DFT results

| compound | system | functional | remark | result |
|---|---|---|---|---|
| gallium mononitride | complex of manganese at the gallium position and phosphorus at the nitrogen position, charge +2, C3v symmetry, local vibrational mode: the 2nd highest of 2, 2-fold degenerate, in a phonon gap | HSE06 at r2SCAN's lattice | its lab check passed, but had no case like this | harmonic vibrational wavenumber 422 1/cm |
| low-cristobalite SiO2(101) (single-silanol coverage: 4.9 nm⁻²) | band of the Ge-O stretch of OH bonded to Ge (one mode per cell) at the reacting site before the step Ge-O-H* + HfCl4 → Ge-O-HfCl3* + HCl (earlier: GeCl4 binds at O-H and loses Cl as HCl, then H2O replaces the grafted group's Cl with OH, releasing HCl (three times)), 1.6 nm² cell | rev-vdW-DF2 | such values missed their lab check in r2SCAN+rVV10 | ω_harm 695 1/cm |
| OH-covered monoclinic HfO2(-111) (2.3 terminal OH nm⁻², 2.3 bridging OH nm⁻²) | band of the bend of OH bonded to two Hf (the lower in wavenumber of 2 such; one mode per cell) at the reacting site before the step O-H* + AlEt3 → O-AlEt2* + C2H6, 1.3 nm² cell | rev-vdW-DF2 | such values missed their lab check in r2SCAN+rVV10 | ω_harm 947 1/cm |
| dimerized Si(100)-(2×1) slab with one Si–NH2 and one Si–H bond per dimer (all Si–NH2 on the same side of the row) | band of the Si-N stretch of NH2 bonded to Si (2 modes per cell) at the reacting site before the step N-H* + Hf(NEtMe)4 → N-Hf(NEtMe)3* + HNEtMe, 1.2 nm² cell | rev-vdW-DF2 | - | intensity-weighted mean harmonic frequency 782 1/cm |